Computed values

r²SCAN predicts that Ba2RuCuGa6 (space group R-3m) has a closest Ru–Ga contact distance of 2.45 Å, a closest Cu–Ga contact distance of 2.50 Å and a closest Ba–Ga contact distance of 3.47 Å.
GW (G0W0 from r²SCAN) predicts that Sn(SeO₃)₂ (space group P2₁/c) has a calculated E_gap of 5.97 eV.
r²SCAN+U+rVV10 predicts that CsCuVCl6 (space group C2) has an electron density-of-states effective mass of 7.0 m₀, a conduction-band effective DOS at room temperature of 4.6e+20 cm^-3, an energy difference from the first conduction band to the next with the same spin of 0.51 eV, an energy separation to the opposite-spin conduction band minimum of 1.81 eV, an effective mass of a hole (m*_h) of 24 m₀ and a m_dh* of 10 m₀.
r²SCAN predicts that Y3Ru2Ge3 (space group Cmcm) has a B_0 of 108 GPa.
r²SCAN+U gives AlTaW₂O₈ (space group P2/c) a m_h* (∥ c) of 4.8 m₀, a hole effective mass along a* of 11 m₀ and a m*_h,b of 18 m₀.
r²SCAN predicts that Au₈Al₂Bi (space group C2/m) has a closest Au–Al contact distance of 2.62 Å and a closest Au–Bi contact distance of 3.01 Å.
r²SCAN predicts that Tl₃AuO₆ (space group P-1) has a closest Au–O contact distance of 1.99 Å and a closest Tl–O contact distance of 2.18 Å.
r²SCAN gives La₂Cu₃AuAs₄ (space group P-4m2) a mean atomic volume of 19.3 A^3/atom.
r²SCAN+U gives scheelite ErCrO₄ an electron density-of-states effective mass of 2.4 m₀, a conduction-band effective DOS at room temperature of 9.6e+19 cm^-3, an energy difference from the first conduction band to the next with the same spin of 0.98 eV, an effective mass of a hole (m*_h) of 5.2 m₀, a m_dh* of 12 m₀ and an effective density of states in the valence band at room temperature of 1.1e+21 cm^-3.
r²SCAN+rVV10 predicts that C₈H₅F₂N₃S (space group P2₁/c) has a mean atomic volume of 10.5 A^3/atom.
r²SCAN shifted to the HSE06 gap gives LaSbO4 (space group P21/c) a threshold energy for direct absorption of 1 per micrometer of 5.45 eV, a calculated onset–gap separation (E_onset − E_gap) of 0.48 eV, a threshold energy for direct absorption of 10 per micrometer of 5.98 eV, a linear absorption coefficient (direct transitions, 589 nm) of 0.00 per μm and a η_max of an ideal 0.5 μm thick solar cell (direct transitions only) of 0.0 %.
r²SCAN predicts that PdAuSb4 (space group P21/c) has a shear modulus of elasticity of 38.2 GPa, a Young's modulus of 100 GPa, a negative ratio of transverse to axial strain of 0.31, a mass per unit volume of 9.03 g/cc, a bulk modulus (K) of 87.4 GPa and a universal elastic anisotropy index of 0.44.
r²SCAN shifted to the HSE06 gap predicts that Be2Ge2As3P (space group C2) has a long-wavelength index of refraction of 3.21, an ion-clamped dielectric constant of 10.3, a n(589 nm) of 3.67, a birefringence in the long-wavelength limit of 0.070, a Δn at 589 nm of 0.132 and a threshold energy for direct absorption of 1 per micrometer of 2.48 eV.
r²SCAN+rVV10 gives C10H12N2NiO6S2 (space group P-1) an elastic constant C11 of 38.6 GPa, an elastic constant C12 of 13.8 GPa, an elastic constant C13 of 25.8 GPa, an elastic constant C22 of 43.4 GPa, an elastic constant C23 of 20.5 GPa and an elastic constant C33 of 121 GPa.
r²SCAN+rVV10 gives Y₂ZnSb₄ (space group P-4m2) an elastic constant C11 of 125 GPa, an elastic constant C12 of 53.9 GPa, an elastic constant C13 of 50.0 GPa, an elastic constant C33 of 68.8 GPa, an elastic constant C44 of 35.5 GPa and an elastic constant C66 of 55.1 GPa.
r²SCAN+rVV10 predicts that SrLaSeS (space group R3m) has a La NQCC (absolute value) of 0.378 MHz, a highest zero-field quadrupole resonance frequency of the La nuclei of 0.081 MHz, an electric field gradient (EFG) V_zz at selenium nuclei of 0.94 ×10²¹ V/m², an EFG asymmetry parameter η at the Se site of 0.00, an electric field gradient (EFG) V_zz at sulfur nuclei of -0.24 ×10²¹ V/m² and an EFG asymmetry parameter η at the S site of 0.00.